First-principles data

r2SCAN+rVV10 predicts that atomic S adsorbed on the clean RuAl(110) surface (1.00 adsorbates per nm²) has a min. d(S–Al), adsorbate S to surface Al of 2.40 angstrom and a min. d(S–Ru), adsorbate S to surface Ru of 2.26 angstrom.
r2SCAN+rVV10 predicts that H2S adsorbed on hydroxylated α-Al2O3(1-102), with 4.1 terminal OH and 4.1 bridging OH per nm² (adsorbed without dissociation, 0.82/nm²) (remark: at best metastable, as a reacted form is lower in r2SCAN+rVV10) has a min. d(S–Al), adsorbate S to surface Al of 2.44 angstrom, a S-H(ads)···O hydrogen bond length (shortest, H···O) of 1.52 angstrom and a largest change in S-H bond length on adsorption of 0.085 angstrom.